Computed values

According to MVS, TiMnSe$_{4}$ (P2/m, monoclinic) has a density of states within about 0.2 eV of the Fermi level of 0.321 states/eV per atom, a spin polarisation near the Fermi level of 74.53 % and a largest spin moment on one atom of 3.414 μB. At the PET-OMAD-S (machine-learned potential) level, ordered Ge$_{0.5}$Sn$_{2.5}$N$_{4}$ (F$\bar{4}$3m, cubic) shows a lowest optical phonon at the zone centre (negative if imaginary) of 94.52 cm⁻¹. At the rVV10 level, C4H6N2Te2Pb (Pmmn) (at 1 GPa) shows a volume of 15.7 Å³ per atom. According to SevenNet-l3i5 (machine-learned potential), Ca$_{2}$Ti$_{2}$O$_{5}$ (P4/mmm, tetragonal) has a bulk modulus of 129 GPa. According to PBEsol+SOC, Nd$_{3}$Pt$_{2}$In$_{3}$ (P$\bar{6}$2m, hexagonal) has a net moment of 1.25 μB per atom. At the EAM (force field) level, AlW$_{5}$ (C2/m, monoclinic) (remark: without LO-TO splitting) shows a top optical phonon of 320 cm⁻¹. At the DFT-LDA level, L12 TiCo$_{3}$ (Pm$\bar{3}$m, cubic) (biaxially strained by +3% in the (110) plane, cell otherwise fixed) shows a density of states within about 0.2 eV of the Fermi level of 1.466 states/eV per atom, a mean Fermi velocity of 2.282 10⁵ m/s, a spin polarisation near the Fermi level of -12.10 % and a largest spin moment on one atom of 0.156 μB. According to SCAN+rVV10, ReB$_{3}$ (R$\bar{3}$m, rhombohedral) (biaxial ε$_{∥}$ = -1.5%, (0001) plane) has a density of states within about 0.2 eV of the Fermi level of 0.264 states/eV per atom, an energy relative to the unstrained cell of 6.759 meV/atom and a mean in-plane stress, positive in tension of -8.296 GPa. According to MEAM (force field), MnFe$_{2}$ (Cmcm, orthorhombic) has a volume of 12.0 Å³ per atom. At the r2SCAN+SOC level, anti-ThCr2Si2-type Dy$_{2}$BiO$_{2}$ (at 2.5 GPa) shows a density of states within about 0.2 eV of the Fermi level of 0.833 states/eV per atom, a largest spin moment on one atom of 4.694 μB and a largest orbital moment on one atom, in size of 0.737 μB. At the DFT (PBEsol) level, HfZr$_{2}$VN$_{4}$ (Cm, monoclinic) shows a density of states within about 0.4 eV of the Fermi level of 0.407 states/eV per atom and a largest spin moment on one atom of 0.934 μB. Experimentally, unstrained Se (trigonal, P3121) has a hole mass of 1.4 m_e (density-of-states). According to r2SCAN+D3(BJ), t-Se (uniaxially strained by +4.5% along [11$\bar{2}$0], zero transverse strain) (remark: doubtful) has a hole mass (harmonic mean over directions) of 0.413 m_e.